Simulation summary

BaSnSb2S6 (P63/mmc) by r2SCAN meta-GGA → heat of formation -0.76 eV atom⁻¹